DFT results

With optB88-vdW//r²SCAN+rVV10, we obtain for the reaction O-H* + HfCp(NMe2)3 → O-Hf(C5H5)(NMe2)2* + HNMe2 (HfCp(NMe2)3 = (cyclopentadienyl)tris(dimethylamido)hafnium) at a full inhibitor layer of butyl(dimethylamino)dimethylsilane (bound by SiMe2(nBu)(NMe2) + H* → SiC6H15* + C2H7N; 2.1 per nm²), less one molecule per cell, on amorphous SiO2 with 4.1 OH per nm² (1.45 nm² cell) (remark: not checked against measurements; an unconfirmed saddle; one patch of a glass that a learned potential made; the slab has a lower form) a TS energy relative to separated reactants of -1.20 eV, a ΔE‡ (from the adsorbed state) of 0.14 eV and an inhibitor-induced shift in transition-state energy (inhibited minus uninhibited surface, each at its best site) of 0.70 eV.